Compound & System & Functional & Remark & Core-level Zr 3d5/2 binding energy (from the vacuum level of the adsorbate-free surface, calibrated to one measured line) [eV] \\
\hline
hydroxylated monoclinic ZrO2(-111), with 4.5 bridging OH per nm² & surface Zr atom (bonded to 6 O, and to O of the adsorbate; 1.6 Å below the adsorbate-free surface's top heavy atom; one of 2 alike) beside intact adsorbed acetylacetone (enol), coverage 0.75 per nm² & r²SCAN ΔSCF on r²SCAN+rVV10 geometries & its lab check passed, but had no case like this; its calibration, in a metal, may not carry over; at best metastable, as a reacted form is lower; a bond of the surface opens; less sure for a transition metal in a compound & 185.87 \\